First-principles data

AlB2 (P6/mmm), interstitial H; PBEsol; binding energy of one added H atom -1.69 eV; volume that one added H atom takes up 4.1 Å³; change of the cell's net moment with one H atom added 0.00 μB
V₃B₂ (P4/mbm, No. 127), H interstitial (Hᵢ); LDA; binding energy of one added H atom 0.30 eV; volume that one added H atom takes up 1.9 Å³; change of the cell's net moment with one H atom added 0.00 μB
Y8Si11 (Imm2), interstitial H; r2SCAN; binding energy of one added H atom 0.54 eV; volume that one added H atom takes up 0.1 Å³; change of the cell's net moment with one H atom added 0.00 μB
NdNi₄Cu (Cmmm, No. 65), H interstitial (Hᵢ); r2SCAN (remark: 4f moments left out); binding energy of one added H atom 0.21 eV; volume that one added H atom takes up 2.7 Å³; change of the cell's net moment with one H atom added -0.55 μB